First-principles data

According to DFT (LDA), AsZr3 (#223) has a lowest optical phonon at the zone centre (negative if imaginary) of 72.76 cm⁻¹.
At the DFT (r2SCAN) level, Ba2FN (#166) (under 2 GPa) (remark: doubtful) shows a mean electronic relative permittivity of 4.902 and a long-wavelength refractive index (mean over directions) of 2.214.
At the r²SCAN+D3(BJ) level, Ba2Br3I (#115) (remark: doubtful) shows a mean electron effective mass of 0.76 m_e.
At the RPA@r²SCAN level, PdMgSn (F-43m) shows a formation energy of -0.6 eV/atom.
At the DFT (PBEsol) level, Rh3Sn (P63/mmc) shows a resistivity from phonons at 300 K (in the basal plane) of 40.67 μΩ cm, a resistivity from phonons at 300 K (along c) of 19.03 μΩ cm, an electron-phonon coupling constant λ of 0.567 and an electrons' mean free path at 300 K of 4.604 nm.
At the hybrid DFT (HSE06) level, Ca2AuAs (R3m) (on the lattice of Ba2AuAs) shows a calculated smallest direct gap of 1.681 eV.
At the RPA@r²SCAN level, CPbSiSn (#156) shows a formation energy of 0.6 eV/atom.
At the DFT (PBEsol) level, Br4HfI2Rb2 (#12) (uniaxial [010] strain of +2.4%, laterally clamped) (remark: without LO-TO splitting) shows a highest zone-center phonon frequency of 193 cm-1.
At the PET-OMat-S (machine-learned potential) level, Cd2SSe (#122) shows a mean lattice thermal conductivity at 300 K of 10.18 W/(m K), a lattice thermal conductivity across the c axis at 300 K of 9.982 W/(m K), a lattice thermal conductivity along the c axis at 300 K of 10.57 W/(m K) and a mean lattice thermal conductivity at 300 K with a single isotope of each element of 10.48 W/(m K).
At the DFT (r2SCAN) level, 15R-SZn (#160) (+3.6% strain applied along the [11-20] axis) shows a lattice constant a of 3.800 Å, a lattice constant c of 46.49 Å, a density of 4.074 g/cm³, a mean distance to the nearest neighbour of 2.335 Å, a shortest distance from S to its first shell of neighbours of 2.334 Å and a longest distance from S to its first shell of neighbours of 2.356 Å. As measured, unstrained SZn (15R, R3m) has a = 3.82, c = 46.8 Å (hexagonal axes). As measured, unstrained SZn (phase not stated) has a density of 4 g/cm³.
At the DFT (PBEsol) level, B2 VRu (Pm-3m) (+3% biaxial strain in the (110) plane, other dimensions held) shows a density of states within about 0.2 eV of the Fermi level of 1.807 states/eV per atom, a mean Fermi velocity of 2.712 10⁵ m/s, an energy relative to the unstrained cell of 41.95 meV/atom and a mean in-plane stress, positive in tension of 15.67 GPa.
According to PET-MAD-S 1.6 (machine-learned potential), Ge2Si2TiZr (#22) has a volume of 16 Å³/atom.